transition-state theory on optB88-vdW//r2SCAN+rVV10 run on a-SiO₂ (4.1 OH/nm²), reaction O-H* + Zr(NMe2)4 → O-Zr(NMe2)3* + HNMe2 (Zr(NMe2)4 = tetrakis(dimethylamido)zirconium) at a full inhibitor layer of (dimethylamino)trimethylsilane (bound by SiMe3(NMe2) + H* → SiC3H9* + C2H7N; 2.8 per nm²), 1.45 nm² cell, gas at 10 Pa (remark: not checked against measurements; one patch of a glass that a learned potential made; the slab has a lower form; with estimated vibrations) finished: Arrhenius parameter Ea for the rate constant from the adsorbed state at 250 °C = 1.51 eV, log10 of the surface reaction rate constant relative to the adsorbed state, k in s⁻¹, T = 250 °C = -5.8, log10 of the back-reaction rate constant in s⁻¹ at 250 °C = 5.9, log10 of the reactive uptake coefficient at 250 °C = -16.2